Simulation summary

| formula | symmetry | functional | result |
|---|---|---|---|
| Sr2Ca2Sb2O | I4/mmm | hybrid DFT (HSE06) | calculated band gap 1.43 eV |
| BiY6P3Se2 | C2/m | DFT (r2SCAN) | mean Bader basin volume (Y) 15.8 Å³; mean Bader basin volume (Bi) 39.9 Å³; mean Bader basin volume (P) 31.6 Å³; mean Bader basin volume (Se) 33.1 Å³ |
| NbSeSCl2 | P-1 | hybrid DFT (HSE06) | calculated band gap 2.27 eV |
| AlBa4P4 | P4_2/nmc | r2SCAN+rVV10 | plasma frequency 1.41 eV; rms Fermi velocity 1.74 ×10⁵ m/s; resistivity times mean free path 46.1 ×10⁻¹⁶ Ω m²; lowest plasma frequency 1.38 eV; highest plasma frequency 1.43 eV; resistivity times mean free path along best axis 45.6 ×10⁻¹⁶ Ω m² |
| Al2Sr2GeO7 | P2_1 | r2SCAN shifted to the HSE06 gap | refractive index at 589 nm (along b) 1.68; refractive index at 589 nm (along c) 1.69; refractive index at 589 nm (along a) 1.71 |
| NH4YbP2O7 | P21/c | DFT (r2SCAN) | net magnetic moment 0.07 μB per atom |
| potassium magnesium carbonate (K2Mg(CO3)2) | R-3m | r2SCAN+SOC | valence spin splitting 0.00 meV; valence spin splitting coefficient α 0.00 eV Å; conduction spin splitting 0.00 meV; conduction spin splitting coefficient α 0.00 eV Å |
| IrScSrO6 | P312 | DFT (r2SCAN) | interband ε2 (3 eV) 3.2; interband ε2 (5 eV) 0.21 |
| BiY3S6 | R-3 | r2SCAN+rVV10 | field gradient Vzz (Y) -5.11 ×10²¹ V/m²; field gradient's asymmetry (Y) 0.56 |
| RuFeP4 | P2/m | r2SCAN shifted to the HSE06 gap | calculated onset above band gap 0.65 eV; onset of direct absorption at 10 per μm 1.92 eV; direct absorption at 589 nm 9.4 per μm; efficiency of an ideal solar cell 0.5 μm thick by direct absorption 15.3 % |
| K3H2I | P-3m1 | r2SCAN+rVV10 | energy above hull 55 meV/atom; cohesive energy 2.20 eV/atom; density 2.33 g/cm³; formation energy with spin-orbit coupling -0.711 eV/atom |
| In2AgBa | Cmcm | DFT (r2SCAN) | states at the Fermi level per eV per atom of its element (Ba 5d) 0.53; states at the Fermi level per eV per atom of its element (Ag 4d) 0.057; states at the Fermi level per eV per atom of its element (In 5s) 0.066; states at the Fermi level per eV per atom of its element (In 5p) 0.51 |